Compound  Case  Functional  Remark  Result
dissociation of adsorbed SiH3Cl into adsorbed SiH3 and Cl on Cu(111)  -  RPBE//rev-vdW-DF2  not checked against measurements  ΔE_rxn (species adsorbed separately) -0.40 eV
amorphous InGaZnO4 (cooled at 3 K/ps)  O atom (bonded to 2 In and 2 Ga; 2.99 Å from the defect) at an O vacancy (charge +2; the missing O was bonded to 3 In; nearest metals In at 2.3 Å, In at 2.6 Å, In at 2.7 Å, Ga at 2.8 Å and Ga at 3.1 Å)  r²SCAN  such values missed their lab check; a learned potential made the glass  ¹⁷O NMR quadrupolar coupling parameter C_Q 4.90 MHz; EFG asymmetry parameter η 0.44
OH-terminated α-quartz SiO2(0001) with 9.7 OH nm⁻² as geminal silanols  C atom (in C12H33N4Zr; bonded to 3 H and C; C-C 1.52 Å; one of 3 alike) of reacted Zr(NEtMe)4 (turned into C12H33N4Zr (with H from the slab, on O)), surface coverage 0.70 nm⁻²  r2SCAN ΔSCF on r2SCAN+rVV10 geometries  not checked against measurements; other products may be lower  core-level C 1s binding-energy shift (relative to C bonded to 3 H and C in gaseous Zr(NEtMe)4) -0.07 eV; initial-state part of the C 1s shift (relative to C bonded to 3 H and C in gaseous Zr(NEtMe)4) 0.54 eV; final-state (screening) part of the C 1s shift (relative to C bonded to 3 H and C in gaseous Zr(NEtMe)4) -0.61 eV
hydrogenated a-Si containing 10 atomic percent hydrogen (represented by H12Si108)  reaction Si-H + H2O → Si-OH + H2 of one molecule with one Si-H bond, at one 1.5 Å bond picked as typical, with the attacked Si bonded to 2 H and 2 Si, and the leaving H to 1 Si, at the transition state  r2SCAN+rVV10  a learned potential made the glass  Bader effective charge of the Si being attacked 1.50 e; Bader charge on the leaving H atom -0.53 e; Bader charge of the oxygen from the molecule -1.37 e; q_Bader(transferred H) 0.48 e
dissociation of adsorbed Ir(cyclo[CH2CHCHCHCHCH]) into Ir* and cyclo[CH2CHCHCHCHCH]* on Ir(211)  -  optB88-vdW//rev-vdW-DF2  this method puts whole depositions too far uphill  ΔE_rxn (species adsorbed separately) -0.02 eV
clean (100)-oriented TiN surface  reaction MoO2Cl2 → MoO2Cl* + Cl* at a full inhibitor layer of acetylacetone (enol) (bound by Hacac → C5H7O2* + ½ H2; 3.4 per nm²), at a gas pressure of 10 Pa, in a 1.78 nm² simulation cell  transition-state theory on optB88-vdW//r2SCAN+rVV10  not checked against measurements; with estimated vibrations  lg(k_rev/s⁻¹), T = 400 °C 3.2
monoclinic HfO2(001) slab supported on non-crystalline SiO2  mean line of the regular Si atoms inside the amorphous SiO2 in a stack  PBEsol ΔSCF on HSE06 geometries  one small model of the interface  core-level Si 2p binding energy (from the valence band maximum of monoclinic HfO2, calibrated to one measured line) 101.05 eV
a-In–Ga–Zn–O with cation ratio In:Ga:Zn = 1:3:6  O atom (bonded to 2 Ga and 1 Zn; 3.43 Å from the defect) at an O vacancy holding one H (charge +1; as H on metal; the missing O was bonded to 1 Ga and 3 Zn; nearest metals Zn at 1.7 Å, Zn at 1.9 Å, Zn at 2.2 Å, Ga at 2.9 Å and Zn at 2.9 Å)  r²SCAN  not checked against measurements; a learned potential made the glass; without the cell's charged background, about 0.2 eV higher per unit of positive charge; with the core hole its sign may differ  O 1s binding energy shift in the initial-state approximation, relative to the O mean in the pristine film -0.22 eV; change in the atom's initial-state O 1s binding energy on introducing the defect 0.13 eV